Formula & Space group & Method & Resistivity times mean free path along worst axis [×10⁻¹⁶ Ω m²] \\
\hline
Ir$_2$RhNiLa$_6$ & R3 & r2SCAN & 28.8 \\